An O atom (neighbours Ga at 1.88 Å (which has 4 O), In at 2.08 Å (5 O), Zn at 2.28 Å (5 O), In at 2.36 Å (6 O)) in amorphous InGaZnO$_4$ cooled from the melt at 270 K/ps (non-defective cell, melt-quench realization 7, spectrum broadened by 1 eV, photon energies calibrated using the experimental ZnO peak) was studied in r2SCAN with half a core hole (remark: not checked against measurements; a learned potential made the glass), where its O K-edge absorption intensity at the top of peak 1 of 2 (as a cross section) equals 1.01 Mb and its O K-edge absorption cross section at the 2nd of 2 peaks equals 0.87 Mb.
An O atom (neighbours Zn at 1.97 Å (which has 4 O), Zn at 2.04 Å (4 O), In at 2.09 Å (5 O), In at 2.33 Å (6 O); 2.45 Å from the defect) at an O vacancy (charge 0; the missing O was bonded to 1 Ga and 3 Zn; nearest metals Ga at 1.4 Å, Zn at 1.7 Å, Zn at 1.8 Å, Zn at 2.5 Å and Zn at 3.5 Å) in amorphous InGaZnO_x (In/Ga/Zn molar ratio 1/3/6) (broadening width 1 eV, energies corrected to reproduce the experimental peak in ZnO) was studied in r2SCAN with a full core hole (remark: not checked against measurements; a learned potential made the glass), where its O K-edge absorption intensity at the top of peak 1 of 3 (as a cross section) equals 1.15 Mb, its O K-edge absorption cross section at the 2nd of 3 peaks equals 0.66 Mb and its O K-edge XANES intensity at the top of peak 3 of 3 (as a cross section) equals 0.64 Mb.
Within r2SCAN with a full core hole, an O atom (neighbours Ga at 1.89 Å (which has 3 O), Zn at 1.98 Å (4 O), In at 2.09 Å (5 O); 2.6 Å from the defect) at an O vacancy (charge 0; the missing O was bonded to 2 In and 1 Ga; nearest metals Ga at 1.6 Å, In at 1.7 Å, In at 2.2 Å, Zn at 3.8 Å and In at 3.9 Å) in amorphous InGaZnO_x (In/Ga/Zn molar ratio 2/1/1) (broadening width 1 eV, energies corrected to reproduce the experimental peak in ZnO) (remark: not checked against measurements; a learned potential made the glass) is found to have an O K-edge absorption intensity at the top of peak 1 of 4 (as a cross section) of 0.67 Mb, an O K-edge absorption cross section at the 2nd of 4 peaks of 0.83 Mb, an O K-edge XANES intensity at the top of peak 3 of 4 (as a cross section) of 0.93 Mb and a σ$_{peak}$ (O K-edge, peak 4 of 4) of 0.46 Mb.
Within LAK with a full core hole on r2SCAN geometries, an O atom (neighbours Zn at 1.87 Å (which has 4 O), Zn at 2.01 Å (4 O), Zn at 2.01 Å (4 O), Zn at 2.08 Å (4 O)) in amorphous Ga-Zn-O with Ga:Zn = 1:1 (defect-free melt-quenched model 8, after rearrangement to a lower-energy configuration, 1 eV broadening, energies calibrated against the measured peak of ZnO) (remark: not checked against measurements; a learned potential made the glass) is found to have an O K-edge absorption intensity at the top of peak 1 of 3 (as a cross section) of 1.01 Mb, an O K-edge absorption cross section at the 2nd of 3 peaks of 0.71 Mb and an O K-edge XANES intensity at the top of peak 3 of 3 (as a cross section) of 0.47 Mb.
Within LAK with a full core hole on r2SCAN geometries, an O atom (neighbours Ga at 1.80 Å (which has 4 O), Ga at 1.83 Å (4 O), Zn at 1.94 Å (4 O)) in amorphous InGaZnO_x (In/Ga/Zn molar ratio 1/2/1) (non-defective cell, melt-quench realization 5, spectrum broadened by 1 eV, photon energies calibrated using the experimental ZnO peak) (remark: not checked against measurements; a learned potential made the glass) is found to have an O K-edge absorption intensity at the top of peak 1 of 2 (as a cross section) of 1.05 Mb and an O K-edge absorption cross section at the 2nd of 2 peaks of 0.52 Mb.
An O atom (neighbours Ga at 1.89 Å (which has 5 O), Ga at 2.00 Å (5 O), In at 2.18 Å (7 O), In at 2.29 Å (6 O)) in amorphous In-Ga oxide (In:Ga = 1:1) (defect-free, quenched sample 8, 1 eV broadening, energy scale calibrated to ZnO's measured peak) was studied in r2SCAN with half a core hole (remark: not checked against measurements; a learned potential made the glass), where its O K-edge absorption intensity at the top of peak 1 of 2 (as a cross section) equals 1.14 Mb and its O K-edge absorption cross section at the 2nd of 2 peaks equals 1.20 Mb.
Within r2SCAN with a full core hole, an O atom (neighbours Ga at 1.85 Å (which has 4 O), Ga at 1.91 Å (4 O), Ga at 1.96 Å (4 O); 2.23 Å from the defect) at an O vacancy (charge +2; the missing O was bonded to 3 Ga; nearest metals Ga at 1.8 Å, Ga at 2.3 Å, Ga at 2.4 Å, Ga at 2.5 Å and In at 3.5 Å) in amorphous In-Ga-O with In:Ga = 1:5 (broadening width 1 eV, energies corrected to reproduce the experimental peak in ZnO) (remark: not checked against measurements; a learned potential made the glass) is found to have an O K-edge absorption intensity at the top of peak 1 of 2 (as a cross section) of 1.53 Mb and an O K-edge absorption cross section at the 2nd of 2 peaks of 0.75 Mb.
Within LAK with a full core hole on r2SCAN geometries, an O atom (neighbours Ga at 1.84 Å (which has 4 O), Ga at 1.86 Å (5 O), Ga at 1.96 Å (5 O)) in amorphous Ga-Zn-O with Ga:Zn = 2:1 (non-defective cell, melt-quench realization 8, spectrum broadened by 1 eV, photon energies calibrated using the experimental ZnO peak) (remark: not checked against measurements; a learned potential made the glass) is found to have an O K-edge absorption intensity at the top of peak 1 of 3 (as a cross section) of 1.32 Mb, an O K-edge absorption cross section at the 2nd of 3 peaks of 0.72 Mb and an O K-edge XANES intensity at the top of peak 3 of 3 (as a cross section) of 0.50 Mb.
Within LAK with a full core hole on r2SCAN geometries, an O atom (neighbours Ga at 1.86 Å (which has 4 O), Ga at 1.97 Å (5 O), In at 2.06 Å (5 O)) in amorphous InGaZnO_x (In/Ga/Zn molar ratio 1/4/1) (non-defective cell, melt-quench realization 3, spectrum broadened by 1 eV, photon energies calibrated using the experimental ZnO peak) (remark: not checked against measurements; a learned potential made the glass) is found to have an O K-edge absorption intensity at the top of peak 1 of 2 (as a cross section) of 1.16 Mb and an O K-edge absorption cross section at the 2nd of 2 peaks of 0.43 Mb.
An O atom (neighbours In at 2.00 Å (which has 5 O), In at 2.08 Å (6 O), In at 2.11 Å (5 O)) in glassy In$_2$O$_3$ (non-defective cell, melt-quench realization 7, spectrum broadened by 1 eV, photon energies calibrated using the experimental ZnO peak) was studied in LAK with a full core hole on r2SCAN geometries (remark: not checked against measurements; a learned potential made the glass), where its O K-edge absorption intensity at the top of peak 1 of 3 (as a cross section) equals 0.70 Mb, its O K-edge absorption cross section at the 2nd of 3 peaks equals 0.92 Mb and its O K-edge XANES intensity at the top of peak 3 of 3 (as a cross section) equals 0.58 Mb.
An O atom (neighbours Ga at 1.89 Å (which has 4 O), Zn at 2.00 Å (4 O), Zn at 2.03 Å (4 O), Zn at 2.11 Å (5 O)) in amorphous Ga-Zn-O with Ga:Zn = 1:5 (non-defective cell, melt-quench realization 3, spectrum broadened by 1 eV, photon energies calibrated using the experimental ZnO peak) was studied in r2SCAN with half a core hole (remark: not checked against measurements; a learned potential made the glass), where its O K-edge absorption intensity at the top of peak 1 of 2 (as a cross section) equals 1.37 Mb and its O K-edge absorption cross section at the 2nd of 2 peaks equals 0.67 Mb.
Within r2SCAN with half a core hole, an O atom (neighbours Ga at 1.85 Å (which has 4 O), Ga at 1.98 Å (5 O), In at 2.13 Å (5 O); 3.13 Å from the defect) at an O vacancy (charge 0; the missing O was bonded to 4 In; nearest metals In at 1.9 Å, In at 2.1 Å, In at 2.2 Å, Ga at 3.3 Å and In at 3.6 Å) in amorphous In-Ga-O with In:Ga = 1:2 (broadening width 1 eV, energies corrected to reproduce the experimental peak in ZnO) (remark: not checked against measurements; a learned potential made the glass) is found to have an O K-edge absorption intensity at the top of peak 1 of 3 (as a cross section) of 0.91 Mb, an O K-edge absorption cross section at the 2nd of 3 peaks of 1.16 Mb and an O K-edge XANES intensity at the top of peak 3 of 3 (as a cross section) of 0.61 Mb.
An O atom (neighbours Ga at 1.85 Å (which has 4 O), Ga at 2.02 Å (4 O), Ga at 2.06 Å (5 O), Ga at 2.13 Å (6 O)) in amorphous Ga-Zn-O with Ga:Zn = 5:1 (non-defective cell, melt-quench realization 8, spectrum broadened by 1 eV, photon energies calibrated using the experimental ZnO peak) was studied in r2SCAN with half a core hole (remark: not checked against measurements; a learned potential made the glass), where its O K-edge absorption intensity at the top of peak 1 of 3 (as a cross section) equals 1.20 Mb, its O K-edge absorption cross section at the 2nd of 3 peaks equals 1.37 Mb and its O K-edge XANES intensity at the top of peak 3 of 3 (as a cross section) equals 0.80 Mb.
An O atom (neighbours Zn at 2.04 Å (which has 5 O), Zn at 2.04 Å (5 O), In at 2.11 Å (5 O), In at 2.13 Å (6 O)) in amorphous InGaZnO_x (In/Ga/Zn molar ratio 2/1/2) (non-defective cell, melt-quench realization 5, spectrum broadened by 1 eV, photon energies calibrated using the experimental ZnO peak) was studied in r2SCAN with half a core hole (remark: not checked against measurements; a learned potential made the glass), where its O K-edge absorption intensity at the top of peak 1 of 4 (as a cross section) equals 0.81 Mb, its O K-edge absorption cross section at the 2nd of 4 peaks equals 1.20 Mb, its O K-edge XANES intensity at the top of peak 3 of 4 (as a cross section) equals 0.80 Mb and its σ$_{peak}$ (O K-edge, peak 4 of 4) equals 0.54 Mb.
Within r2SCAN with a full core hole, an O atom (neighbours Zn at 1.99 Å (which has 3 O), Zn at 2.01 Å (4 O), In at 2.14 Å (5 O), In at 2.19 Å (6 O); 3.48 Å from the defect) at an O vacancy (charge +2; the missing O was bonded to 2 In and 1 Zn; nearest metals In at 2.1 Å, Zn at 2.2 Å, In at 2.3 Å, Zn at 2.6 Å and Zn at 3.2 Å) in amorphous In-Zn-O with In:Zn = 1:2 (broadening width 1 eV, energies corrected to reproduce the experimental peak in ZnO) (remark: not checked against measurements; a learned potential made the glass) is found to have an O K-edge absorption intensity at the top of peak 1 of 3 (as a cross section) of 0.93 Mb, an O K-edge absorption cross section at the 2nd of 3 peaks of 0.73 Mb and an O K-edge XANES intensity at the top of peak 3 of 3 (as a cross section) of 0.60 Mb.
Within LAK with a full core hole on r2SCAN geometries, an O atom (neighbours In at 2.06 Å (which has 6 O), In at 2.06 Å (5 O), In at 2.17 Å (6 O)) in amorphous In-Ga-O with In:Ga = 3:1 (non-defective cell, melt-quench realization 8, spectrum broadened by 1 eV, photon energies calibrated using the experimental ZnO peak) (remark: not checked against measurements; a learned potential made the glass) is found to have an O K-edge absorption intensity at the top of peak 1 of 3 (as a cross section) of 0.87 Mb, an O K-edge absorption cross section at the 2nd of 3 peaks of 0.79 Mb and an O K-edge XANES intensity at the top of peak 3 of 3 (as a cross section) of 0.42 Mb.
An O atom (neighbours Ga at 2.09 Å (which has 5 O), In at 2.18 Å (5 O), In at 2.18 Å (6 O), Zn at 2.29 Å (4 O), In at 2.29 Å (6 O)) in amorphous InGaZnO_x (In/Ga/Zn molar ratio 3/1/1) (non-defective cell, melt-quench realization 7, spectrum broadened by 1 eV, photon energies calibrated using the experimental ZnO peak) was studied in r2SCAN with half a core hole (remark: not checked against measurements; a learned potential made the glass), where its O K-edge absorption intensity at the top of peak 1 of 4 (as a cross section) equals 1.15 Mb, its O K-edge absorption cross section at the 2nd of 4 peaks equals 0.88 Mb, its O K-edge XANES intensity at the top of peak 3 of 4 (as a cross section) equals 0.78 Mb and its σ$_{peak}$ (O K-edge, peak 4 of 4) equals 0.55 Mb.
Within r2SCAN with half a core hole, an O atom (neighbours Ga at 1.85 Å (which has 5 O), In at 2.10 Å (5 O), In at 2.15 Å (6 O), Zn at 2.38 Å (5 O)) in amorphous In-Ga-Zn oxide (In:Ga:Zn = 1:1:2) (defect-free, quenched sample 5, 1 eV broadening, energy scale calibrated to ZnO's measured peak) (remark: not checked against measurements; a learned potential made the glass) is found to have an O K-edge absorption intensity at the top of peak 1 of 2 (as a cross section) of 1.30 Mb and an O K-edge absorption cross section at the 2nd of 2 peaks of 1.01 Mb.
Within r2SCAN with a full core hole, an O atom (neighbours Zn at 2.07 Å (which has 4 O), In at 2.20 Å (5 O), In at 2.21 Å (6 O), In at 2.27 Å (5 O)) in amorphous In-Zn-O with In:Zn = 5:1 (non-defective cell, melt-quench realization 3, spectrum broadened by 1 eV, photon energies calibrated using the experimental ZnO peak) (remark: not checked against measurements; a learned potential made the glass) is found to have an O K-edge absorption intensity at the top of peak 1 of 3 (as a cross section) of 1.19 Mb, an O K-edge absorption cross section at the 2nd of 3 peaks of 0.85 Mb and an O K-edge XANES intensity at the top of peak 3 of 3 (as a cross section) of 0.71 Mb.
Within r2SCAN with a full core hole, an O atom (neighbours In at 2.06 Å (which has 6 O), In at 2.08 Å (5 O), In at 2.14 Å (6 O); 3.62 Å from the defect) at an O vacancy (charge 0; the missing O was bonded to 4 Zn; nearest metals Zn at 1.5 Å, Zn at 1.6 Å, Zn at 1.7 Å, Zn at 2.9 Å and Zn at 3.2 Å) in amorphous InGaZnO_x (In/Ga/Zn molar ratio 5/1/6) (broadening width 1 eV, energies corrected to reproduce the experimental peak in ZnO) (remark: not checked against measurements; a learned potential made the glass) is found to have an O K-edge absorption intensity at the top of peak 1 of 2 (as a cross section) of 1.08 Mb and an O K-edge absorption cross section at the 2nd of 2 peaks of 0.74 Mb.
An O atom (neighbours Zn at 1.89 Å (which has 4 O), In at 2.04 Å (4 O), In at 2.20 Å (6 O)) in amorphous InGaZnO_x (In/Ga/Zn molar ratio 2/3/1) (non-defective cell, melt-quench realization 3, spectrum broadened by 1 eV, photon energies calibrated using the experimental ZnO peak) was studied in r2SCAN with half a core hole (remark: not checked against measurements; a learned potential made the glass), where its O K-edge absorption intensity at the top of peak 1 of 3 (as a cross section) equals 0.91 Mb, its O K-edge absorption cross section at the 2nd of 3 peaks equals 0.69 Mb and its O K-edge XANES intensity at the top of peak 3 of 3 (as a cross section) equals 0.76 Mb.
An O atom (neighbours Ga at 1.87 Å (which has 5 O), In at 2.11 Å (6 O), In at 2.12 Å (6 O)) in amorphous InGaZnO_x (In/Ga/Zn molar ratio 3/2/1) (non-defective cell, melt-quench realization 7, spectrum broadened by 1 eV, photon energies calibrated using the experimental ZnO peak) was studied in r2SCAN with half a core hole (remark: not checked against measurements; a learned potential made the glass), where its O K-edge absorption intensity at the top of peak 1 of 2 (as a cross section) equals 1.20 Mb and its O K-edge absorption cross section at the 2nd of 2 peaks equals 1.28 Mb.
Within r2SCAN with half a core hole, an O atom (neighbours Ga at 1.85 Å (which has 4 O), Ga at 1.91 Å (5 O), In at 2.27 Å (6 O)) in amorphous InGaZnO_x (In/Ga/Zn molar ratio 2/2/1) (non-defective cell, melt-quench realization 5, spectrum broadened by 1 eV, photon energies calibrated using the experimental ZnO peak) (remark: not checked against measurements; a learned potential made the glass) is found to have an O K-edge absorption intensity at the top of peak 1 of 4 (as a cross section) of 1.23 Mb, an O K-edge absorption cross section at the 2nd of 4 peaks of 1.19 Mb, an O K-edge XANES intensity at the top of peak 3 of 4 (as a cross section) of 0.72 Mb and a σ$_{peak}$ (O K-edge, peak 4 of 4) of 0.45 Mb.
An O atom (neighbours Zn at 1.94 Å (which has 4 O), Zn at 1.95 Å (5 O), Zn at 1.96 Å (4 O), Zn at 2.04 Å (4 O)) in amorphous In-Zn-O with In:Zn = 1:3 (non-defective cell, melt-quench realization 7, spectrum broadened by 1 eV, photon energies calibrated using the experimental ZnO peak) was studied in r2SCAN with a full core hole (remark: not checked against measurements; a learned potential made the glass), where its O K-edge absorption intensity at the top of peak 1 of 4 (as a cross section) equals 0.91 Mb, its O K-edge absorption cross section at the 2nd of 4 peaks equals 0.93 Mb, its O K-edge XANES intensity at the top of peak 3 of 4 (as a cross section) equals 0.61 Mb and its σ$_{peak}$ (O K-edge, peak 4 of 4) equals 0.42 Mb.
Within r2SCAN with half a core hole, an O atom (neighbours Zn at 1.96 Å (which has 4 O), Zn at 2.01 Å (4 O), Zn at 2.06 Å (4 O), Zn at 2.08 Å (5 O)) in amorphous In-Zn-O with In:Zn = 1:5 (non-defective cell, melt-quench realization 3, spectrum broadened by 1 eV, photon energies calibrated using the experimental ZnO peak) (remark: not checked against measurements; a learned potential made the glass) is found to have an O K-edge absorption intensity at the top of peak 1 of 3 (as a cross section) of 1.33 Mb, an O K-edge absorption cross section at the 2nd of 3 peaks of 0.97 Mb and an O K-edge XANES intensity at the top of peak 3 of 3 (as a cross section) of 0.60 Mb.
Within LAK with a full core hole on r2SCAN geometries, an O atom (of a hydroxyl; neighbours Zn at 2.03 Å (which has 5 O), Zn at 2.06 Å (4 O), In at 2.33 Å (6 O); H at 0.997 Å; 1.0 Å from the defect) at interstitial H (charge +1; as a hydroxyl; nearest metals Zn at 2.4 Å, In at 2.5 Å, Zn at 2.5 Å, In at 2.6 Å and Zn at 2.7 Å) in amorphous InGaZnO_x (In/Ga/Zn molar ratio 1/1/4) (broadening width 1 eV, energies corrected to reproduce the experimental peak in ZnO) (remark: not checked against measurements; a learned potential made the glass; includes a lasting rearrangement of the glass) is found to have a maximum cross section σ$_{max}$ of the sole O K-edge absorption peak of 1.70 Mb.
An O atom (neighbours Ga at 1.99 Å (which has 4 O), In at 2.16 Å (5 O), In at 2.20 Å (5 O), In at 2.28 Å (4 O); 3.99 Å from the defect) at an O vacancy (charge 0; the missing O was bonded to 3 In; nearest metals In at 1.7 Å, In at 2.0 Å, In at 2.2 Å, In at 3.2 Å and In at 3.3 Å) in amorphous In-Ga-O with In:Ga = 2:1 (broadening width 1 eV, energies corrected to reproduce the experimental peak in ZnO) was studied in r2SCAN with half a core hole (remark: not checked against measurements; a learned potential made the glass), where its O K-edge absorption intensity at the top of peak 1 of 2 (as a cross section) equals 1.08 Mb and its O K-edge absorption cross section at the 2nd of 2 peaks equals 0.65 Mb.
An O atom (of a hydroxyl; neighbours Ga at 2.11 Å (which has 6 O), In at 2.18 Å (6 O), In at 2.51 Å (6 O); H at 1.008 Å; 1.01 Å from the defect) at interstitial H (charge +1; as a hydroxyl; nearest metals Ga at 2.5 Å, In at 2.5 Å, In at 2.6 Å, Ga at 2.7 Å and In at 2.8 Å) in amorphous InGaZnO_x (In/Ga/Zn molar ratio 4/2/3) (broadening width 1 eV, energies corrected to reproduce the experimental peak in ZnO) was studied in r2SCAN with a full core hole (remark: not checked against measurements; a learned potential made the glass), where its O K-edge absorption intensity at the top of peak 1 of 2 (as a cross section) equals 0.66 Mb and its O K-edge absorption cross section at the 2nd of 2 peaks equals 1.54 Mb.